Computed values

Hf4Zr2NbN7 in #12 by MACE-MPA-0 (machine-learned potential) → lowest zone-center optical phonon frequency (negative if imaginary) 85.53 cm-1
NbWS3Se in #156 by GFN1-xTB (tight binding) → average DOS within approximately ±0.2 eV of the Fermi level 0.744 states/eV per atom, modulus of rigidity (Hill average) 19.49 GPa, E_VRH 52.19 GPa, C11 134.6 GPa, C12 40.63 GPa, C13 14.76 GPa
Sc6CdB2Sb in #123 by DFT (PBEsol) → volume 19.6 Å³ per atom
InTaC2 in #186, fixed InVC2 cell by DFT (PBEsol) → lowest zone-center optical phonon frequency (negative if imaginary) 35.86 cm-1